Calculated properties

* bare In0.5Ga0.5As(110), etch step *AsH2 + *AsH → *As + AsH3(g) (AsH3 forming from AsH2 and a neighbouring AsH; once the site has reacted with 3 HBr), 1.46 nm² cell: RPBE//r2SCAN+rVV10 (remark: not checked against measurements; a better way to the gas may need less; a higher saddle may lie on the way; the alloy is an ordered stand-in; the initial surface may have a lower form) effective barrier (largest energy rise from an earlier to a later state along the pathway, including desorption) 1.59 eV
* RuAl(110) with 1.0 fluorine atoms per square nanometre on the terrace, etch step *Ru + *F → RuF(g) (the Ru is an adatom, and takes F from the terrace), periodic surface cell, 1.00 nm² in area: RPBE//r2SCAN+rVV10 (remark: not checked against measurements; its electronic state is in doubt; r2SCAN+rVV10's magnetism here may be an artefact; the open-shell product is less sure) overall activation energy with desorption included, taken as the largest climb from any state to a later one 4.87 eV
* fluorinated wurtzite ZnO(10-10) with 11.9 F/nm², ligand transfer F* + SiF3Cl → Cl* + SiF4, which hands Cl to a top Zn atom (originally bonded to 4 F and 1 O), periodic surface cell, 1.34 nm² in area: rev-vdW-DF2//r2SCAN+rVV10 (remark: r2SCAN+rVV10 missed its lab check on barriers; a higher saddle may lie on the way; other bonds change too; the product has a lower form; the saddle covers only a later part of the step; the saddle may be that of another motion; the surface is metastable, as it has a lower form) overall activation energy with desorption included, taken as the largest climb from any state to a later one 0.51 eV
* C diffusion into the Si/Ti-terminated TiSi(210) surface, axes b < c < a, 1.0 C atoms/nm², from its most stable site up to 2.15 Å deep to that 2.15 to 4.3 Å deep: RPBE on rescaled rev-vdW-DF2 geometries (remark: not checked against measurements; a host atom moved far off its site) overall energy barrier without zero-point correction 1.69 eV
* O diffusion into the Ni/Si-terminated NiSi(010) surface, lattice parameters ordered b < a < c, most weakly bound atom from the O adlayer of 5.2 atoms nm⁻² (3 per cell), remaining adatoms untouched on the surface, moving from its lowest-energy surface site down to its lowest-energy site at 0–2.15 Å depth: RPBE on rescaled rev-vdW-DF2 geometries (remark: not checked against measurements; a lower route may have been missed) overall energy barrier without zero-point correction 2.35 eV
* migration of the F atom deeper into NiSi2 at its Si-terminated (111) surface, weakest-bound atom of a 5.9 atoms/nm² F adlayer (3 per supercell), from its preferred adsorption site to its preferred subsurface site in the top 2.58 Å, others still adsorbed: RPBE on rescaled rev-vdW-DF2 geometries (remark: not checked against measurements; a whole plane shifted sideways, so it may depend on the slab's size; the saddle leads to a state with another adatom moved) overall energy barrier without zero-point correction 4.20 eV
* inward diffusion of S at the ferromagnetic Co(0001) surface, 2.1 S atoms/nm², from its most stable site on the surface to that 2.15 to 4.3 Å deep: BEEF-vdW on rescaled rev-vdW-DF2 geometries (remark: not checked against measurements; the saddle leads to a state with a displaced host atom) overall energy barrier without zero-point correction 4.54 eV
* α-cristobalite SiO2(101) with a single-silanol density of 4.9 nm⁻², reaction O-Pd(acac)* + HCOOH → O-Pd(O2CH)* + Hacac (co-reactant's ligand exchange; following O-H* + Pd(acac)2 → O-Pd(acac)* + Hacac; the grafted Pd is bonded to one O and one OH of the surface), simulation box cross-sectional area: 1.63 nm2: r2SCAN+rVV10 (remark: this method missed its lab check on barriers; other bonds change too) effective barrier with desorption included (largest climb from any state to a later one along the reaction path) 2.02 eV
* migration of the B atom deeper into ZrSi2 at its Si-terminated (021) surface, axes c < a < b, 1.6 B atoms/nm², from its most stable site up to 2.58 Å deep to that 2.58 to 5.16 Å deep: BEEF-vdW on rescaled rev-vdW-DF2 geometries (remark: not checked against measurements; metastable, as a structure with a displaced host atom lies lower; the saddle leads to a state with a displaced host atom) overall energy barrier without zero-point correction 1.32 eV
* β-Si3N4(0001) with 6.0 NH2 and 6.0 NH per nm², etch step (*N)2(*NH)SiCl + HCl(g) + H2O(g) → (*N)(*NH)SiCl2 + *NH + H2O(g) (HCl breaking the Si-N back bond (to *N), with H2O as the proton's relay), 1.50 nm² cell: HSE06-D3(BJ)//r2SCAN+rVV10 (remark: r2SCAN+rVV10 missed its lab check on barriers; a better way to the gas may need less; a higher saddle may lie on the way; a proton is already shared or passed in the adsorbed state) effective barrier (largest energy rise from an earlier to a later state along the pathway, including desorption) 3.72 eV
* hydroxylated α-Al2O3 substrate, (0001) face, bridging OH site density 15.3 nm⁻², reaction O-H* + Fe(iPr-amd)2 → O-Fe(iPr-amd)* + HiPr-amd (first ligand exchange; iPr-amd = N,N'-diisopropylacetamidinato), slab model with a 1.37 nm² lateral cell: RPBE//r2SCAN+rVV10 (remark: r2SCAN+rVV10 missed its lab check on barriers) overall reaction barrier, maximum energy rise from any state to a subsequent state, including product desorption 2.65 eV
* hydroxylated monoclinic HfO2(-111), with 2.3 terminal OH, 2.3 bridging OH and 2.3 H2O per nm², reaction O-H* + HfCl4 → O-HfCl3* + HCl (first ligand exchange), 1.31 nm² cell: r2SCAN+rVV10 (remark: this method missed its lab check on barriers; a higher saddle may lie on the way; other bonds change too; the path ends above the lowest product, and the step's own rise may be far lower; the products lie above the transition state; the saddle covers only part of the step; the saddle may be that of another motion) effective barrier with desorption included (largest climb from any state to a later one along the reaction path) 2.01 eV